- Hf6Zn6N (Fd-3m), interstitial He: DFT-r2SCAN Eb of one added He atom -2.84 eV, relaxation volume Ω_rel of an interstitial helium atom 6.3 Å³, net cell magnetic moment change ΔM for one added He atom -6.6 Bohr magnetons
- InMoO2 (P21/m): r2SCAN+rVV10 atomic volume 14 Å³ per atom
- FeGaRh2 (P21): DFT-r2SCAN atomic volume 14 Å³ per atom
- BiCs3Se4 (P21/c): r2SCAN+rVV10 average surface energy γ_avg of the Wulff particle 0.26 J/m2, percentage of total facet area from the dominant form in the equilibrium morphology 37 %, flatness of the crystal's equilibrium form 1.14, elongation of the equilibrium crystal habit 1.06, sphericity Ψ of the equilibrium particle shape 0.92, 5 nm particle formation energy -0.937 eV/atom